Computed values

At the r2SCAN+SOC level, Li4SrAs2 (R-3m, rhombohedral) shows a mean atomic volume of 19.2 Å³ per atom.
At the vdW-DF-cx level, Mg4ZnS3Se2 (R3m, rhombohedral) ((0001) biaxial strain, ε = -1%) shows a mean atomic volume of 23.8 Å³ per atom.
According to PET-OMat-S+D3(BJ) (machine-learned potential), Mg3CaO4 (Pmmm, orthorhombic) has a mean atomic volume of 10.5 Å³ per atom.
At the HISS+SOC level, BaPb2N2 (P-3m1, trigonal) shows a mean atomic volume of 22.1 Å³ per atom.
At the DFT-PBEsol level, CaBi2S2O2 (Cm, monoclinic) shows a mean atomic volume of 22.8 Å³ per atom.
According to MS-PBEl, Mg4ZnCd3Hg4 (P-43m) has a mean atomic volume of 23.6 Å³ per atom.
At the SevenNet-l3i5 (machine-learned potential) level, NaZnAsO4 (I-4, tetragonal) (under uniaxial strain of +1% in the [100] direction) shows a mean atomic volume of 15.3 Å³ per atom.
At the DFT (r2SCAN) level, VAg (Pmma, orthorhombic) shows a mean atomic volume of 15.2 Å³ per atom.